Calculated properties

formula	space group	theory	temperature derivative of the conduction band minimum energy at 300 K without thermal expansion [meV/K]	zero-point shift ΔE_CBM excluding lattice expansion [meV]	conduction band edge shift at 300 K (fixed lattice) [meV]
2H-MoS2	P63/mmc	r²SCAN	-0.18	-35	-68
anhydrite (CaSO4)	Cmcm	r²SCAN	-0.63	-316	-425